NbMoS₃ (niobium molybdenum sulfide) (P2₁/m) by PET-OMat-S (machine-learned potential) -> enthalpy of formation -0.90 eV/atom
NaLiTa₂O₆ (sodium lithium tantalum oxide) (R3) by rSCAN (remark: doubtful: it includes the strain energy of another functional's geometry) -> enthalpy of formation -2.94 eV/atom
GeSnSiN₄ (I2₁2₁2₁) by SevenNet-l3i5 (machine-learned potential) -> enthalpy of formation -0.24 eV/atom
CdZnBr₄ (cadmium zinc bromide) (C2/m) by PBE+D3 (remark: doubtful: it includes the strain energy of another functional's geometry) -> enthalpy of formation -1.06 eV/atom
vanadium(IV) sulfide (P-3m1), atomically thin sheet, number of layers: 1 by PET-MAD-S 1.6 (machine-learned potential) (remark: doubtful: it includes the strain energy of another functional's geometry) -> enthalpy of formation -0.99 eV/atom
Ta₂Na₂S₅O (I4/mmm) by PBE (remark: doubtful: it includes the strain energy of another functional's geometry) -> enthalpy of formation -1.09 eV/atom
In₅GaAs₆ (indium gallium arsenide) (Cm) by PBE -> enthalpy of formation -0.25 eV/atom
Ge₂HfSi₃N₈ (Pm) by PET-MAD-S 1.6+D3(BJ) (machine-learned potential) -> enthalpy of formation -0.95 eV/atom
InGaAlP3 (P3m1) by r²SCAN (remark: doubtful: it includes the strain energy of another functional's geometry) -> enthalpy of formation -0.52 eV/atom
PdNiGe (palladium nickel germanide) (Pmn2₁) by PBEsol -> enthalpy of formation -0.40 eV/atom
zirconium(IV) telluride (P-3m1), atomically thin sheet, number of layers: 1 by LDA (remark: doubtful: it includes the strain energy of another functional's geometry) -> enthalpy of formation -0.80 eV/atom
In₂Ga₃As₅ (indium gallium arsenide) (C2) by PBE+D3(BJ) (remark: doubtful: it includes the strain energy of another functional's geometry) -> enthalpy of formation -0.25 eV/atom
Al₇GaAs₄Sb₄ (Cm) by PET-OMAD-S (machine-learned potential) -> enthalpy of formation -0.24 eV/atom
cadmium hafnate (Cm) by PBE -> enthalpy of formation -2.47 eV/atom
Sn₃SiGe₄ (P-43m) by PET-OMat-S (machine-learned potential) -> enthalpy of formation 0.06 eV/atom
Hf₃As₂S₃ (P-62m) by PET-OMat-S (machine-learned potential) -> enthalpy of formation -1.09 eV/atom
Hf₃S₄Se₂ (Cm), atomically thin sheet, number of layers: 1 by MACE-MPA-0+D3(BJ) (machine-learned potential) -> enthalpy of formation -1.49 eV/atom
Co₄HfZrSi₄ (cobalt hafnium zirconium silicide) (Cmmm) by SCAN (remark: doubtful: it includes the strain energy of another functional's geometry) -> enthalpy of formation -0.77 eV/atom
Sn₃TiS₄Te₃Se (Cm) by PBEsol -> enthalpy of formation -0.47 eV/atom
SnSi₂GeO₈ (C2) by PBE+D3 (remark: doubtful: it includes the strain energy of another functional's geometry) -> enthalpy of formation -2.14 eV/atom
CrFeBr₆ (chromium iron bromide) (R3) by LDA (remark: not the ground state; doubtful: it includes the strain energy of another functional's geometry) -> enthalpy of formation -0.94 eV/atom
Cs₂Ni₂PdSe₄ (cesium nickel palladium selenide) (C2/m) by SevenNet-0 (machine-learned potential) -> enthalpy of formation -0.69 eV/atom
Al₃N₂P (P3m1) by LDA (remark: doubtful: it includes the strain energy of another functional's geometry) -> enthalpy of formation -1.06 eV/atom
NbTaLiNaO₆ (R3) by PBEsol -> enthalpy of formation -2.75 eV/atom